DFT (PBEsol) run on BaPd3Ga2 (space group P6/mmm), Zn substituting for Pd, 1 in 18 finished: substitution energy = 1.45 eV
SevenNet-0 (machine-learned potential) run on intermetallic FePtCu₂(100) surface (space group I-4m2, No. 119), 7.4 Å thin film finished: γ_surf = 1.55 J m⁻²
PET-MAD-S 1.6 (machine-learned potential) run on intermetallic Pt₉AlSn₂ (space group P4/mmm, No. 123), neutral Al-on-Sn antisite, vs. pure elements, 24 atoms/cell finished: E_f = -1.21 eV
r²SCAN+SOC run on L12 TaRh₃, W atom occupying a Rh lattice site, site fraction 1/24 finished: electronic density of states near the Fermi level (within about 0.4 eV) = 0.569 states/eV per atom
DFT (PBEsol) run on HfTi2PtAu2Al3 (space group Amm2) finished: average volume per atom = 16.7 Å³ per atom
HSE06+D3(BJ) run on HfSn3S7Te (space group P3m1), Sc substituting for Hf, 1 in 4 finished: substitution energy = 0.24 eV
DFT-LDA run on WMoS₃Se (space group C2/m, No. 12), 2D form, N = 2 layers finished: m_h* (harmonic average over directions) = 1.302 m₀
PET-OMat-S (machine-learned potential) run on intermetallic V₇Mo (space group R-3m, No. 166), Ta atom occupying a Mo lattice site, site fraction 1/4 finished: substitution energy = 0.45 eV
r²SCAN+SOC run on Ta4WTiC6 (space group P3m1), Zr substituting for Ta (site 2 of 4), 1 in 16 (remark: doubtful: it includes the strain energy of another functional's geometry) finished: substitution energy = -0.54 eV
r²SCAN+D3(BJ)-ATM run on TiMo3S4Se4 (space group P3m1), P substituting for S (site 1 of 4), 1 in 16 finished: substitution energy = 1.67 eV
DFT-LDA run on InAl₄P₃As₂ (space group Imm2, No. 44) finished: computed E_gap = 1.42 eV
DFT (PBEsol) run on Ba₂CN₂Br₂(010) surface (space group C2/m, No. 12), 6.9 Å thin film finished: γ_surf = 0.34 J m⁻²
r2SCAN meta-GGA run on intermetallic Ir₇Rh₃ (space group P-1, No. 2) finished: lattice constant a = 3.830 angstrom, cell length b = 5.416 angstrom, lattice parameter c = 7.166 angstrom
DFT (PBEsol) run on intermetallic Fe₂PdPt₅ (space group I4/mmm, No. 139) (remark: not the ground state) finished: formation energy from the elements = -0.17 eV/atom
HSE06 hybrid DFT run on potassium thallium chloride KTlCl₂ (space group P4/mmm, No. 123), neutral vacancy on the Cl sublattice, supercell size: 32 atoms finished: computed maximum gap around the Fermi energy = 2.801 eV, computed energy gap between occupied and unoccupied states = 0.000 eV
r²SCAN+D4 run on Bi3TeS2 (space group P-3m1), neutral Bi vacancy (next to 6 S), 48-atom cell, from the pure elements (remark: doubtful) finished: E_f = 2.89 eV
HSE06 hybrid DFT run on copper titanium telluride Cu₂TiTe₃, I atom occupying a Te lattice site (next to 3 Cu and 2 Ti) in a sheet, 16.7% I-doped (remark: doubtful) finished: WF = 3.96 eV
r2SCAN meta-GGA run on platinum thallium phosphide Pt₅TlP (space group P4/mmm, No. 123), neutral Tl-on-P antisite, supercell size: 28 atoms finished: average outward displacement of the defect's nearest neighbors = 0.187 angstrom, max. displacement of host atoms = 0.189 angstrom
HSE06 hybrid DFT run on double perovskite Ca₂AlTaO₆(010) surface, 5.4 Å thin film finished: electron affinity χ = 1.40 eV
HSE06 hybrid DFT run on intermetallic Pt₅Pd₇ (space group Cm, No. 8), neutral vacancy on the Pt sublattice (site 1 of 5), 36-atom simulation cell, Pd-rich chemical potentials (remark: doubtful: it includes the strain energy of another functional's geometry) finished: E_f = 1.03 eV
r²SCAN+SOC run on lanthanum gold gallium antimonide La₂Au₄Ga₃Sb (space group P-4m2, No. 115) finished: electronic density of states near the Fermi level (within about 0.4 eV) = 0.449 states/eV per atom
SOGGA run on YRu2GeSi, (100) film, about 8 Å thick, with Ni for the outermost Ru finished: computed E_gap = 0.00 eV
r2SCAN meta-GGA run on magnesium yttrium nitride MgY₃N (space group R-3c, No. 167), (10-10) face, 7.9 Å thin film finished: WF = 2.87 eV
r²SCAN+D3(BJ) run on TiPtSTe₃ (space group P3m1, No. 156), P atom occupying a S lattice site, site fraction 1/4 finished: electronic density of states near the Fermi level (within about 0.4 eV) = 0.368 states/eV per atom, total spin moment per cell = 0.000 μB, largest local magnetic moment (spin contribution) = 0.000 μB
r2SCAN meta-GGA run on intermetallic Ti₂CrAg(110) surface (space group P4/mmm, No. 123), 6.4 Å thin film finished: computed E_gap = 0.00 eV
HSE06 hybrid DFT run on BaSi6 (space group Cmcm) finished: electronic density of states near the Fermi level (within about 0.4 eV) = 0.258 states/eV per atom
HSE06 hybrid DFT run on nickel sulfide Ni₅S₈ (space group C2/m, No. 12) finished: electronic density of states near the Fermi level (within about 0.4 eV) = 0.358 states/eV per atom
r2SCAN meta-GGA run on Cu2ZnSiSe4 (space group Pmn21), In substituting for Zn, 1 in 4 finished: substitution energy = 1.37 eV
DFT (PBEsol) run on strontium lead copper oxide SrPb₃Cu₂O₆ (space group C2, No. 5) (remark: doubtful: the cell and its end members may not have kept one structure) finished: Sr₂CuO₃–Pb₂CuO₃ mixing energy (Immm endmembers as reference) = -9.299 meV atom⁻¹
HSE06+D3(BJ) run on VTeSe₄ (space group C2/m, No. 12) finished: largest local magnetic moment (spin contribution) = 1.724 μB
PBEsol+DMFT run on RbNiInCl6 (space group P312), (11-20) surface, 9.5 Å film finished: largest screened d-shell local moment in the paramagnetic phase = 1.893 μB, largest instantaneous d-electron local moment = 1.923 μB
DFT (PBEsol) run on Na₃Sn₂F₆Cl (space group R-3c, No. 167), Pb atom occupying a Na lattice site (site 2 of 2), site fraction 1/6 finished: substitution energy = 3.21 eV